r2SCAN run on amorphous In-Ga-Zn oxide (In:Ga:Zn = 4:1:1), O atom (of a hydroxyl; neighbours In at 2.12 Å (which has 6 O), In at 2.12 Å (5 O), In at 2.38 Å (6 O); H at 0.978 Å; 0.98 Å from the defect) at interstitial H (charge +1; as a hydroxyl; nearest metals In at 2.3 Å, In at 2.6 Å, Zn at 2.6 Å, In at 2.6 Å and In at 2.8 Å) (remark: not checked against measurements; a learned potential made the glass; without the cell's charged background, about 0.2 eV higher per unit of positive charge; with the core hole its sign may differ) finished: O 1s binding energy shift in the initial-state approximation, relative to the O mean in the pristine film = 0.93 eV, initial-state O 1s core-level shift (CLS) from the same atom's binding energy in the pristine structure = 1.79 eV
PBEsol on rescaled r2SCAN geometries run on CoSi [P213], freestanding 1.1-nm-thick (100)-oriented thin film, 20 atomic layers thick, Co/Si termination on both sides, each cut 0.87 Å above the adjacent Co/Si layer, ordered F adsorption on the top side at a coverage of 5.2 atoms/nm² (remark: functionals differ widely on its moments) finished: maximum magnetic moment per atomic site = 0.00 μ_B